Computed values

rev-vdW-DF2 predicts that Al substituting for Ge in GeBi2Te4 in R-3m (1 in 4) has a substitution energy of -0.18 eV.

MACE-MPA-0 (machine-learned potential) predicts that AlGaIn₂O₆ in R3 has a volume of 11.0 Å³ per atom.

rVV10 predicts that Sb_Ge in MgGe₂Br₆ in P-3m1 (1 in every 8 substituted) (remark: doubtful: the moment doesn't fit the electron count, so bands are partly filled on this k-mesh) has a calculated widest gap near the Fermi level of 1.836 eV and a calculated gap between filled and empty levels of 0.000 eV.

PET-MAD-S 1.6+D3(BJ) (machine-learned potential) predicts that a hexagonal LiZnSb(10-10) slab in P6₃mc (15.5 Å thin film) has a surface energy of 1.19 J/m².